Calculated properties

According to PET-OMat-S (machine-learned potential), Pt2CoAl3 [P4/mmm] has a V/N of 13.7 Å^3/atom.